orthorhombic Ra₂PdO₃ in Immm by r2SCAN+D3(BJ)-ATM (remark: doubtful: the gap is so narrow that the bands may be crossed or inverted) -> calculated direct band gap 0.751 eV
SrIn2N2 in P63/mmc, (11-20) surface, 5.2 Å film by r2SCAN+D3(BJ)+SOC -> surface energy γ 1.5 J/m²
Ti₄Mo₃, slab model of the (101̄1) surface, around 11 Å thick, {433} surface in the parent cubic setting by BEEF-vdW -> mean density of states in a window of roughly ±0.2 eV centred on E_F 1.560 states/eV per atom
monoclinic CuAsF₅ in C2/c by SevenNet-0+D3(BJ) (machine-learned potential) (remark: not the ground state; without LO-TO splitting) -> highest optical phonon frequency at Γ 597 cm-1
ZnSn4 in Ccce, (110) surface, 11.3 Å film by SG4 -> mean density of states in a window of roughly ±0.2 eV centred on E_F 0.392 states/eV per atom
trigonal Sn₂TeS₆ in P3̄1m, 2D sheet, layer count 4 by HSE12s -> calculated E_g 1.5 eV
tetragonal CdSnAs₂ in P4̄m2, neutral Sn vacancy (V_{Sn}), relative to the pure elements, supercell of 32 atoms by DFT (LDA) (remark: doubtful) -> E_form 2.7 eV
TaNbSe8 in P422, (100) surface, 11.8 Å film by DFT (r2SCAN) -> calculated E_g 0.0 eV
rhombohedral VHf₂TaC₄ in R3̄m, Ti atom occupying a Hf lattice site (Ti_{Hf}), site fraction 1/8 by MS-PBEl -> mean density of states in a window of roughly ±0.4 eV centred on E_F 0.324 states/eV per atom
tetragonal BeHg₄S₅ in I4̄ by GW (G0W0 from PBEsol) -> calculated E_g 0.8 eV
tetragonal Hf₂GeAs₃ in P4̄m2 by DFT-PBEsol -> mean density of states in a window of roughly ±0.4 eV centred on E_F 0.303 states/eV per atom
triclinic ordered InAs₀.₃₇₅Sb₀.₆₂₅ in P1̄ by hybrid DFT (HSE06) -> mean density of states in a window of roughly ±0.4 eV centred on E_F 0.462 states/eV per atom